First-principles data

## InGaZnO<sub>4</sub> quenched into the amorphous state at 3 K ps⁻¹, O atom (bonded to 2 In and 2 Ga; 2.78 Å from the defect) at an O vacancy holding one H (charge -1; as H on metal; the missing O was bonded to 3 Ga; nearest metals Ga at 1.9 Å, Ga at 2.4 Å, Ga at 2.5 Å, Ga at 2.7 Å and Zn at 3.4 Å)
r²SCAN results
remark: not checked against measurements; a learned potential made the glass; it may ionize in a larger cell; metals trap two of the electrons, and in HSE06 such forms are almost never as stable as charge +1; without the cell's charged background, about 0.2 eV higher per unit of positive charge; with the core hole its sign may differ
initial-state O 1s binding-energy shift (relative to its element's mean in the defect-free film): 0.70 eV
initial-state O 1s binding-energy shift (relative to the same atom without the defect): -0.02 eV